According to r2SCAN+rVV10, an NbOI2-type monolayer of TaOBrI (Br above, I below) (relaxed from a polar start) (remark: this method missed its lab check; it has no polar well) has a polar displacement of the metal atoms along the metal–oxygen chains of 0.001 Å.